amorphous InGaZnO4 (cooled at 3 K/ps), 24 In atoms, defect-free, quenched sample 7; r²SCAN (remark: not checked against measurements; a learned potential made the glass); initial-state In 1s core-electron binding energy (CEBE) relative to the mean of all In atoms, averaged across the 9 with bonds to 5 O 0.15 eV; initial-state In 1s core-electron binding energy (CEBE) relative to the mean of all In atoms, averaged across the 13 with bonds to 6 O -0.11 eV